First-principles data

With r2SCAN+rVV10, we obtain for Ga(NMe2)3 adsorbed on α-cristobalite SiO2(101) with 4.9 single silanols per nm² (associative (non-dissociative) adsorption at 0.61 nm⁻²) (remark: this method missed its lab check; counts from the monomer, though the vapour can be largely dimers; at best metastable, as a reacted form is lower in r2SCAN+rVV10) an adsorption energy (negative if bound) of -1.41 eV.
Calculations on TaCl$_5$/Si(100)-(2×1)-F (one F bonded to each dimer atom) (associative (non-dissociative) adsorption at 0.85 nm⁻²) with rev-vdW-DF2//r2SCAN+rVV10 (remark: not checked against measurements) yield an adsorption energy (negative if bound) of -0.58 eV.
With HSE06-D3//r2SCAN+rVV10, we obtain for aniline adsorbed on amorphous Al2O3 with 7.2 F per nm² (coverage 0.90 per nm², intact) (remark: not checked against measurements; one small patch, and a learned potential made the glass; the surface is metastable, as it has a lower form; a bond of the surface opens) an adsorption energy (negative if bound) of -2.12 eV.
Calculations on CO on Ru(0001) with 11.8 preadsorbed O atoms per nm² (surface cell area 1.02 nm²) with RPBE//rev-vdW-DF2 (remark: the same calculation in rev-vdW-DF2 missed its lab check on clean surfaces) yield an adsorption energy (negative if bound) of -1.20 eV and a change in adsorption energy from the clean surface (positive if weaker) of 0.44 eV.
Calculations on O3 adsorbed on chlorinated monoclinic HfO2(-111), with 2.3 terminal Cl and 6.9 bridging Cl per nm² (coverage 0.76 per nm², intact) with RPBE-D3//r2SCAN+rVV10 (remark: not checked against measurements; at best metastable, as a reacted form is lower in r2SCAN+rVV10) yield an adsorption energy (negative if bound) of -0.14 eV.
With rev-vdW-DF2, we obtain for CH$_3$CHCH$_2$* on Mo(321) (remark: this method missed its lab check) an adsorption energy (negative if bound) of -1.77 eV and a formation energy (against CH4(g) and H2(g)) of 1.06 eV.
Calculations on N2H4 adsorbed on Ir(111), with a quarter layer of O in fcc hollows (2×2) (coverage 0.98 per nm², intact) with rev-vdW-DF2 (remark: not checked against measurements) yield an adsorption energy (negative if bound) of -1.82 eV.
Calculations on HexSH adsorbed on hydroxylated monoclinic ZrO2(-111), with 4.5 bridging OH per nm² (coverage 0.75 per nm², intact) with RPBE-D3//r2SCAN+rVV10 (remark: not checked against measurements; at best metastable, as a reacted form is lower in r2SCAN+rVV10) yield an adsorption energy (negative if bound) of -1.12 eV.
Calculations on WCl5 adsorbed on TiN(111), with a full layer of O in the places of the next N, and H on one O in three (coverage 1.08 per nm², intact) with vdW-DF2 (remark: not checked against measurements; an idealized termination) yield an adsorption energy (negative if bound) of -1.11 eV.
Calculations on SiMe3F adsorbed on β-Si3N4(0001) with 6.0 NH2 and 6.0 NH per nm² (coverage 0.67 per nm², intact) with HSE06-D3//r2SCAN+rVV10 (remark: not checked against measurements) yield an adsorption energy (negative if bound) of -0.48 eV.
With r2SCAN+rVV10, we obtain for AlMe2(OiPr) adsorbed on bare AlN(10-10) (associative (non-dissociative) adsorption at 0.59 nm⁻²) (remark: not checked against measurements; counts from the monomer, though the vapour can be largely dimers; at best metastable, as a reacted form is lower in r2SCAN+rVV10) an adsorption energy (negative if bound) of -4.09 eV.
Calculations on CO adsorbed on Si-terminated C54-TiSi2(111) with rev-vdW-DF2 (remark: this method missed its lab check) yield an adsorption energy (negative if bound) of -1.33 eV and a formation energy (against CH4(g), H2O(g) and H2(g)) of 1.42 eV.
Calculations on CoCp2 adsorbed on Ge(100)-(2×1), with one H on each dimer atom (associative (non-dissociative) adsorption at 0.78 nm⁻²) with rev-vdW-DF2//r2SCAN+rVV10 (remark: not checked against measurements; the gap nearly closes, so it's sensitive to the cell and method) yield an adsorption energy (negative if bound) of -0.55 eV.